Formula, Space group, System, Method, Remark, Result
Bi₂FeScO₆, #146, with the lattice vectors of Bi₂FeAlO₆, LDA+U, -, highest spin moment of any atom 4.100 μB
In4PbSiP4, Amm2, -, DFT-PBE, doubtful, electronic DOS in a window of about ±0.2 eV centered on the Fermi energy 0.299 states/eV per atom